Calculated properties

low-density a-InGaZnO4 (ρ = 5.24 g/cm³), 24 Zn atoms, quenched structure 7, no defects
functional: DFT (r2SCAN)
remark: not checked against measurements; a learned potential made the glass
SD over atoms of the Zn 1s chemical shift (initial state): 0.35 eV
minimum initial-state Zn 1s binding energy shift relative to the mean: -0.65 eV
largest upward shift of the Zn 1s core-level binding energy from its site-averaged value (initial-state model): 0.68 eV